First-principles data

Q: What does r2SCAN give for TbNbO4 (space group C2/c) (at 600 K)?
A: The phonon frequency below which 50% of the heat is carried for a grain size of 100 nm is 83 1/cm and the phonon frequency below which 90% of the heat is carried for a grain size of 100 nm is 409 1/cm.